DFT results

PtSn<sub>2</sub>Zr<sub>2</sub>S<sub>10</sub> (P-3m1, trigonal) / TM (remark: doubtful: it includes the strain energy of another functional's geometry) / formation energy per atom -0.97 eV per atom
AlAg<sub>8</sub> (I4/mmm, tetragonal) / LDA (remark: doubtful: it includes the strain energy of another functional's geometry) / formation energy per atom -0.02 eV per atom